Simulation summary

| Formula | Case | Method | Remark | Result |
|---|---|---|---|---|
| Mo(111) with adsorbed CH2CC | - | r2SCAN+rVV10//rev-vdW-DF2 | the same calculation in rev-vdW-DF2 missed its lab check | formation energy referenced to gas-phase CH4 and H2 2.35 eV |
| F on O's site in amorphous InGaZnO4 (cooled at 3 K/ps) | mean over sites, Fermi level at the conduction band minimum, against ½F2 and ½O2 | HSE06 hybrid DFT | a learned potential made the glass; not checked against measurements; some sites trap no further electrons; some of its traps are shallow in r2SCAN, and may ionise in a larger cell | formation energy in charge state -1 0.68 eV |
| cyclo-[C(C(C)(CH3))CCC(CH)CHCH] on Ru(0001) | - | rev-vdW-DF2 | this method missed its lab check | formation energy referenced to gas-phase CH4 and H2 9.90 eV |
| substitutional Cl at the O site in a-InGaZnO with In:Ga:Zn = 1:1:4 | at an O site originally bonded to Zn at 1.97 Å, Zn at 1.97 Å, In at 2.08 Å, In at 2.48 Å, Fermi level at the conduction band minimum, against ½Cl2 and ½O2 | r2SCAN meta-GGA | a learned potential made the glass; not checked against measurements; one site in one model; includes a lasting rearrangement of the glass | formation energy in charge state +1 0.76 eV |
| CH2CH(O)CHCH adsorbed on Ir(111) | - | rev-vdW-DF2 | this method missed its lab check | formation energy relative to CH4(g), H2O(g) and H2(g) 3.77 eV |
| Ni(PF3) adsorbed on Ni/Si-terminated NiSi(111) | - | r2SCAN+rVV10//rev-vdW-DF2 | the same calculation in rev-vdW-DF2 missed its lab check | formation energy relative to Ni(s), HF(g), PH3(g) and H2(g) -3.93 eV |
| SiN adsorbed on Rh(111) | - | RPBE//rev-vdW-DF2 | the same calculation in rev-vdW-DF2 missed its lab check | formation energy relative to NH3(g), SiH4(g) and H2(g) 0.19 eV |
| interstitial Cl in amorphous Ga-Zn oxide (Ga:Zn = 1:5) | at a site where it rests at charge -1 as a chloride ion, with Cl bonded to Zn at 2.33 Å, Zn at 2.46 Å, Zn at 2.58 Å, Fermi level at the conduction band minimum, against ½Cl2 | HSE06 hybrid DFT | a learned potential made the glass; not checked against measurements; one site in one model; includes a lasting rearrangement of the glass | formation energy in charge state -1 -1.10 eV |